Simulation summary

- monoclinic TiMoReS₆ [Cm]: optB88-vdW electronic density of states near the Fermi level (within about 0.2 eV) 0.189 states/eV per atom
- trigonal Nb₂C [P3̄m1], -1% biaxial strain in the (11-20) plane: HSE06 electronic density of states near the Fermi level (within about 0.2 eV) 0.237 states/eV per atom, mean Fermi velocity ⟨vF⟩ 3.980 10⁵ m/s, E(ε) − E(0) 4.058 meV atom⁻¹, ⟨σ∥⟩ (tension positive) -4.990 GPa
- tetragonal Nb₇Mo [P4/mmm], +0.75% biaxial strain in the (110) plane: MS-B86bl electronic density of states near the Fermi level (within about 0.2 eV) 1.306 states/eV per atom
- Pd4Ag3Sn2 [C2/m], on the lattice of Pd4Cu3Sn2: PBEsol (remark: doubtful) electronic density of states near the Fermi level (within about 0.2 eV) 0.250 states/eV per atom
- cubic MnPt₂Li [Fm3̄m]: MS-B86bl (remark: not the ground state) electronic density of states near the Fermi level (within about 0.2 eV) 0.372 states/eV per atom, mean Fermi velocity ⟨vF⟩ 5.554 10⁵ m/s, spin polarization near the Fermi level 25.72 %, highest spin moment of any atom 3.842 Bohr magnetons
- CrPd2Ag [P4/mmm], at 16 GPa: HSE06 electronic density of states near the Fermi level (within about 0.2 eV) 0.422 states/eV per atom, spin polarization near the Fermi level 51.39 %, highest spin moment of any atom 3.750 Bohr magnetons
- hexagonal YIr₂In [P6₃/mmc], +4.5% uniaxial strain along [1-100]: r2SCAN (remark: doubtful: the average over energy may be far from the value at the Fermi level itself, and can even change the other way) electronic density of states near the Fermi level (within about 0.2 eV) 1.000 states/eV per atom
- cubic CoV [Pm3̄m], -0.5% uniaxial strain along [110]: PBEsol electronic density of states near the Fermi level (within about 0.2 eV) 1.085 states/eV per atom, mean Fermi velocity ⟨vF⟩ 2.570 10⁵ m/s, spin polarization near the Fermi level 67.08 %, highest spin moment of any atom 1.175 Bohr magnetons, E_MAE (easy axis > 0) -0.001 meV atom⁻¹, uniaxial magnetocrystalline anisotropy constant Ku (positive for easy axis) -0.010 MJ/m³
- PtAu5 [P-62m]: r2SCAN electronic density of states near the Fermi level (within about 0.2 eV) 0.312 states/eV per atom
- cubic AgTlRuF₆ [F4̄3m]: r2SCAN (remark: doubtful: the average over energy may be far from the value at the Fermi level itself, and can even change the other way) electronic density of states near the Fermi level (within about 0.2 eV) 0.831 states/eV per atom
- B2 PdAl, -0.5% uniaxial strain along [111]: r2SCAN electronic density of states near the Fermi level (within about 0.2 eV) 0.298 states/eV per atom, mean Fermi velocity ⟨vF⟩ 11.02 10⁵ m/s, E(ε) − E(0) 0.276 meV atom⁻¹, uniaxial tensile stress (negative in compression) -1.260 GPa
- monoclinic HfNbSnS₆ [Cm]: r2SCAN+rVV10 electronic density of states near the Fermi level (within about 0.2 eV) 0.285 states/eV per atom
- monoclinic ZrTi₃Si₃Ge [Pm], +3.6% shear strain between [100] and [010]: LDA electronic density of states near the Fermi level (within about 0.2 eV) 0.400 states/eV per atom
- rhombohedral LaFeO₃ [R3̄c], +1% uniaxial strain along [11-20]: r2SCAN (remark: doubtful: the cells may differ in a second way, such as a distortion that only some of them made, so their differences needn't come from the stated change) electronic density of states near the Fermi level (within about 0.2 eV) 0.155 states/eV per atom, spin polarization near the Fermi level -19.36 %, E(ε) − E(0) -0.373 meV atom⁻¹
- MgTaCo4Ga2 [P4/mmm], +0.75% uniaxial strain along [110]: PBEsol electronic density of states near the Fermi level (within about 0.2 eV) 0.637 states/eV per atom, spin polarization near the Fermi level 41.99 %, highest spin moment of any atom 0.294 Bohr magnetons, E(ε) − E(0) 0.121 meV atom⁻¹, uniaxial tensile stress (negative in compression) 0.596 GPa
- orthorhombic Ti₃Mo₅ [Imm2]: r2SCAN+SOC electronic density of states near the Fermi level (within about 0.2 eV) 1.084 states/eV per atom